First-principles data

RPBE//rev-vdW-DF2 predicts that SiC_ad → Cad + Si_ad on the (111) surface of Ir has a transition-state energy relative to the adsorbed reactant of 0.24 eV.

r2SCAN predicts that a Zn atom (with a share of the trapped electrons; neighbours O at 2.08, 2.15, 2.22 and 2.23 Å; nearest metal In at 2.56 Å; 4.61 Å from the defect) at interstitial H (charge -1; as a hydroxyl; nearest metals Ga at 2.3 Å, In at 2.4 Å, Ga at 2.4 Å, Ga at 2.6 Å and In at 3.0 Å) in a-InGaZnO4 (remark: such values missed their lab check; a learned potential made the glass; metals trap two of the electrons, and in HSE06 such forms are almost never as stable as charge +1; includes a lasting rearrangement of the glass) has a QCC C_Q for Zn-67 of -12.4 MHz and a quadrupole asymmetry parameter η of 0.10.

scalar-relativistic LDA gives an isolated neutral Ge–Rb atom pair (energy: CM frame, scattering: classical, potential: repulsive part, state: lowest found) (remark: not checked against measurements) a transport cross section at 100 eV of 4.36 Å², a transport cross section at 300 eV of 2.61 Å², a transport cross section at 1000 eV of 1.42 Å² and a transport cross section at 3000 eV of 0.745 Å².

PBEsol predicts that the solute Mo on the (0001) surface of Ru (P63/mmc) (stepped (01-19), unreconstructed, step type: A (close-packed, square microfacet), step sequence: alternating A/B, avg. terrace width: 10.5 Å, Mo line density: 1 per 8.1 Å of step, Mo adatom site: terrace hcp hollow) (remark: converged only to about 0.04 eV) has a work function change relative to the clean surface of -0.29 eV.

r2SCAN+rVV10 predicts that o-HfO2 (Pca2₁, polar) (film orientation (001), biaxial strain ε = +2%) (remark: not checked against measurements) has a unit-cell dimension a of 5.336 Å, a lattice constant b of 5.119 Å and a c of 4.987 Å.

rev-vdW-DF2 gives an Al cluster (n = 6) deposited on α-cristobalite SiO2(101) with 4.9 Q³ (single) silanols per nm² (most stable configuration found, no reaction with the surface) (remark: the same calculation in r2SCAN+rVV10 missed its lab check; may include a change of the surface itself; rests on an intact structure that is metastable against reacting with the surface) a binding energy per atom relative to isolated adatoms (positive = bound) of 1.38 eV, an energy cost of splitting off one atom as an isolated adatom of 2.22 eV, an energy per atom above the bulk-metal reference of 1.27 eV, an Eb/n relative to isolated gas-phase atoms (positive = bound) of 2.08 eV, a binding energy relative to separate adsorbed clusters of 4 and 2 atoms (positive if bound) of 3.14 eV and a binding energy relative to separate adsorbed clusters of 3 and 3 atoms (positive if bound) of 2.94 eV.

r2SCAN+rVV10//rev-vdW-DF2 gives the reaction Mo(CH2CHCH2)Cp(CO)2* → Mo(cyclo[CCHCHCHCH])(CH2CHCH2)(CO)2* + H* on Mo(321) (remark: the same calculation in rev-vdW-DF2 missed its lab check; a lower path, on which other bonds change too, may exist; the barrier may be far too high, as the path may not begin at the reactant's lowest pose) a transition-state energy relative to the adsorbed reactant of 2.36 eV and an apparent activation barrier, referenced to the gas-phase reactant of -3.99 eV.

HSE06 on r2SCAN geometries predicts that interstitial Cu in amorphous HfO2 (energetically preferred site of each cell, arithmetic mean over cells) (remark: not checked against measurements; a learned potential made the glass; charge or spin leaves the guest in some cells) has a (1+/1-) transition level above the valence band of 4.27 eV.